| crystal | space group | theory | shear modulus [GPa] | Young's modulus [GPa] |
|---|---|---|---|---|
| Ca3Pt2 | R-3, No. 148 | r2SCAN | 24 | 62 |
| RbNi3In4 | R-3m, No. 166 | r2SCAN+rVV10 | 25 | 63 |
| PtGe2O6 | Pbcn | r2SCAN | 137 | 349 |
| LaPtN | I4/mmm, No. 139 | r2SCAN+rVV10 | 39 | 106 |